Task: estimate the HSE06+D3(BJ) result for Nb3Te2 in I4/mmm (-2% equibiaxial strain in (001)).
Answer: volume 20.0 Å3/atom

Q: What does DFT (PBEsol) give for VWRhAg in Pmmm?
A: The softest optical mode frequency at q = 0 (negative if unstable) is 93.35 1/cm.

Task: estimate the MACE-MPA-0+D3(BJ) (machine-learned potential) result for SrCd2O3 in Immm.
Answer: softest optical mode frequency at q = 0 (negative if unstable) -119.7 1/cm

Q: What does r2SCAN meta-GGA give for ZnHgSe2 in Cm (+2% uniaxial strain along [001], other dimensions held)?
A: The E(ε) − E(0) is 2.694 meV/atom and the axial stress under uniaxial loading (tensile positive) is 1.645 GPa.